Calculations on a free-standing 2.98 nm thick (001) film of TiSi2 [Fddd] (with a the shortest axis and c the longest, 14 atomic layers, with 5.1 F atoms/nm² adsorbed in an ordered layer on the top face) with r²SCAN yield a DOS(E_F) normalised by the number of atoms in the conductor of 0.371 states/(eV atom).